{"formula": "H-covered Si0.5Ge0.5(100) surface (2×1, 1 H on each dimer atom)", "case": "etch step (*Ge)(*Si)(*SiH)GeH + F2(g) → (*Si)(*SiH)GeHF + *GeF (F2 breaking the Ge-Ge back bond), reacting Ge (pre-reaction bonds Ge–H 1.54, Ge–Si 2.40/2.46, Ge–Ge 2.44 Å), 2.44 Å bond broken, 1.22 nm² slab cell", "xc": "HSE06-D3(BJ)//r2SCAN+rVV10", "remark": "its k-points omit Γ, so the gap may be too wide; one random arrangement of the alloy", "computed electronic band gap of the thin slab prior to the step, with surface states included [eV]": 2.07, "slab HOMO energy vs. vacuum before the reaction step [eV]": -5.26, "LUMO level of the slab before the etch step (E_vac = 0) [eV]": -3.19, "computed band gap E_g of the thin slab after reaction (surface states included, any gas-phase product removed) [eV]": 2.19, "highest occupied energy level of the slab relative to vacuum after the reaction step and removal of any gaseous product [eV]": -5.53, "vacuum-referenced energy of the slab's lowest unoccupied state after reaction and desorption of any volatile product [eV]": -3.33}
{"formula": "otherwise hydrogen-covered (110) surface of silicon", "case": "reaction Ge2H5* + H* → GeH2* + GeH4(g) (elimination from an adsorbed fragment; the group's GeH3 leaves with the other site's H, and its Ge atom bonds to that site) at two bonded surface atoms (Si-Ge2H5 and Si-H), A_cell = 1.25 nm²", "xc": "r2SCAN+rVV10", "remark": "its k-points omit Γ, so the gap may be too wide", "computed thin-slab band gap with surface states for the starting surface [eV]": 2.06, "computed thin-slab E_g including surface states after reaction and desorption of any gaseous byproduct [eV]": 1.92}
{"formula": "Ge(100)(2×1) with two Br atoms per dimer (one on each Ge)", "case": "etch step (*Ge)2(*GeBr)GeBr + H2O(g) → (*Ge)2GeBr(OH) + *GeHBr (H2O breaking the Ge-Ge dimer bond), A_cell = 1.28 nm²", "xc": "HSE06-D3(BJ)//r2SCAN+rVV10", "remark": "its k-points omit Γ, so the gap may be too wide", "computed electronic band gap of the thin slab prior to the step, with surface states included [eV]": 1.64, "slab HOMO energy vs. vacuum before the reaction step [eV]": -6.29, "LUMO level of the slab before the etch step (E_vac = 0) [eV]": -4.66, "computed thin-slab energy gap at the reaction saddle point, taking surface states into account [eV]": 1.64, "computed E_g of the thin slab with adsorbed products, surface states included [eV]": 1.67}
{"formula": "α-cristobalite SiO2 cut along the (101) plane and hydroxylated to 4.9 Q³ Si–OH groups per nm²", "case": "etch step (*O)2(*S)SiF + H(g) → (*O)2SiHF + *S• (H• breaking the Si-S back bond, from the Si side; S in place of one of the site's O neighbours), A_cell = 1.63 nm²", "xc": "HSE06-D3(BJ)//r2SCAN+rVV10", "computed electronic band gap of the thin slab prior to the step, with surface states included [eV]": 6.44, "slab HOMO energy vs. vacuum before the reaction step [eV]": -7.87, "LUMO level of the slab before the etch step (E_vac = 0) [eV]": -1.43, "computed thin-slab energy gap at the reaction saddle point, taking surface states into account [eV]": 2.63, "computed E_g of the thin slab with adsorbed products, surface states included [eV]": 2.62}